Within ωB97X-D3(BJ), gaseous RuMe4⁻ (doublet, anion of: tetramethylruthenium) is found to have a Hirshfeld partial charge on ruthenium of 0.34 e, a minimum Hirshfeld partial charge on any one CH3 ligand of -0.40 e, a most positive Hirshfeld ligand charge q(CH3) of -0.27 e, a Hirshfeld spin population on the Ru atom of 0.80, a minimum Hirshfeld spin population on a single methyl ligand of 0.02 and a max Hirshfeld ρ_spin on one CH₃ ligand of 0.08. Within ωB97X-D3(BJ), gaseous Ru(allyl)I(CO)⁺ (doublet, cation of: (allyl)(carbonyl)iodoruthenium) is found to have a Hirshfeld partial charge on ruthenium of 0.53 e, a Hirshfeld charge of the allyl group of 0.30 e, a Hirshfeld partial charge on iodine of 0.08 e, a net Hirshfeld charge on coordinated CO of 0.09 e, a Hirshfeld spin population on the Ru atom of 0.71 and a Hirshfeld spin population on the allyl ligand of 0.02. Within ωB97X-D3(BJ), gaseous RuO2I2 (name: diiododioxoruthenium) is found to have a Hirshfeld partial charge on ruthenium of 0.63 e, a Hirshfeld atomic charge of each O of -0.26 e and a Hirshfeld atomic charge of each I of -0.06 e. Within ωB97X-D3(BJ), gaseous RuH2⁻ (quartet, anion of: ruthenium dihydride) is found to have a Hirshfeld partial charge on ruthenium of -0.39 e, a Hirshfeld atomic charge of each H of -0.31 e, a Hirshfeld spin population on the Ru atom of 2.95 and a Hirshfeld spin population on each H atom of 0.03. Within ωB97X-D3(BJ), gaseous RuH(PF3)3⁻ (singlet, anion of: hydridotris(trifluorophosphine)ruthenium) is found to have a Hirshfeld partial charge on ruthenium of -0.10 e, a Hirshfeld partial charge on hydrogen of -0.13 e, a least positive Hirshfeld charge on one trifluorophosphine ligand of -0.28 e and a most positive Hirshfeld charge on one trifluorophosphine ligand of -0.22 e. Within ωB97X-D3(BJ), gaseous RuO4⁺ (doublet, cation of: ruthenium tetroxide) is found to have a Hirshfeld partial charge on ruthenium of 1.20 e, a lowest net atomic charge on O from Hirshfeld population analysis of -0.09 e, a most positive oxygen Hirshfeld atomic charge of -0.01 e, a Hirshfeld spin population on the Ru atom of -0.18, a lowest Hirshfeld spin population on a single O atom of -0.18 and a highest Hirshfeld-partitioned spin population at a single O center of 0.78. Within ωB97X-D3(BJ), gaseous Ru(C6H6)(C4H6)⁺ (doublet, cation of: (benzene)(butadiene)ruthenium) is found to have a Hirshfeld partial charge on ruthenium of 0.42 e, a Hirshfeld charge on the benzene ligand of 0.42 e, a Hirshfeld charge on the butadiene ligand of 0.16 e, a Hirshfeld spin population on the Ru atom of 0.69, a Hirshfeld spin population on the benzene ligand of 0.10 and a Hirshfeld spin population on the butadiene ligand of 0.21. gaseous Ru(acac)3⁻ (singlet, anion of: tris(acetylacetonato)ruthenium) was studied in ωB97X-D3(BJ), where its Hirshfeld partial charge on ruthenium equals 0.43 e and its Hirshfeld charge on each acetylacetonato ligand equals -0.48 e.